Calculated properties

According to ωB97M-V/SMD//B3LYP-D4, the wet-etch reaction in which liquid water breaks the Si-Si bond of silicon modeled as a Si(SiH3)(OH)2-SiH3 cluster (microsolvated by 4 additional waters, in pure water, direct adduct-free channel) (remark: this method missed its lab check; the change with temperature is unreliable) has a Gibbs energy barrier at 80 °C (largest rise from the reactants or any minimum reached first) of 99.2 kJ/mol, a log10 of the Eyring rate per bond in s⁻¹ (80 °C, in pure water) of -1.8, a Gibbs energy barrier at 160 °C (largest rise from the reactants or any minimum reached first) of 115.6 kJ/mol and a log10 of the Eyring rate per bond in s⁻¹ (160 °C, in pure water) of -1.0.
According to r2SCAN, one additional N atom incorporated in an amorphous Ta50C25N25 matrix (one cell, lowest-energy site, 5 × Ta at 2.02, 2.06, 2.12, 2.27, 2.58 Å, zero-point energy not included) (remark: not checked against measurements; a cell of the glass isn't fully settled; a most stable site has a host atom moved to another place, and a lower one may have been missed; a learned potential made the glass) has a solution energy at the most stable site (per atom, from N2 gas) of -2.11 eV.